With r²SCAN, we obtain for tetragonal AlGaScN₃ (I4mm) (+0.8% uniaxial strain along [001]) a mean transverse strain ε_trans of -0.251 %. With r²SCAN, we obtain for SrPdSb (P-6m2) (+3% uniaxial strain along [1-100]) a density of electronic states g(E) within roughly 0.2 eV on either side of the Fermi level of 0.512 states/eV per atom, a mean carrier speed at the Fermi energy of 6.001 10⁵ m/s, an energy difference ΔE with respect to the unstrained lattice of 6.214 meV per atom and a σ (uniaxial, tension positive) of 2.464 GPa. With r²SCAN, we obtain for orthorhombic MgCaS₂ (Cmcm) (remark: without LO-TO splitting) a highest Γ-point phonon frequency of 386 1/cm. Calculations on rhombohedral In₄Ca₂SO₇ (R3m) with r2SCAN+D3(BJ)-ATM yield a lowest zone-center optical phonon frequency (negative if imaginary) of 83.34 1/cm, an orientationally averaged electronic relative permittivity ε_r,∞ of 4.112 and a static refractive index n(0) averaged over directions of 2.028. With GGA-PBEsol, we obtain for orthorhombic AlPtRuMo₅ (Pmm2) (remark: without LO-TO splitting) a highest Γ-point phonon frequency of 359 1/cm. Calculations on hexagonal AlYCO (P6₃mc) with HSE yield a formation enthalpy of -1.78 eV/atom. With GGA-PBEsol, we obtain for cubic Ba₄TeO₃ (Pm-3m) a formation enthalpy of -1.90 eV/atom. With HSE, we obtain for cubic ZnW₂Se₄ (Fd-3m) a bulk modulus B of 100 GPa.